Simulation summary

Calculations on BaO<sub>2</sub>Pt (space group Cmcm) with r2SCAN with spin–orbit coupling (remark: The undoped crystal's own electrons and holes change the coefficient by 10 μV/K or more up to 10¹⁸ per cm³ at 900 K, and the second set's often at heavier doping and lower temperature too. Those values hang on the gap, and on giving electrons and holes the same relaxation time. r2SCAN usually makes a gap too narrow. HSE06 gives these bands a gap of 1.85 eV) yield an intrinsic a-axis conductivity normalised by the relaxation time τ at 600 K of 0.00028 ×10¹⁸ per Ω m s, an intrinsic a-axis conductivity normalised by the relaxation time τ at 900 K of 0.013 ×10¹⁸ per Ω m s, an intrinsic σ/τ along b at 600 K of 0.00013 ×10¹⁸ per Ω m s, an intrinsic σ/τ along b at 900 K of 0.0068 ×10¹⁸ per Ω m s, an intrinsic σ/τ along c at 600 K of 0.0011 ×10¹⁸ per Ω m s and an intrinsic σ/τ along c at 900 K of 0.051 ×10¹⁸ per Ω m s.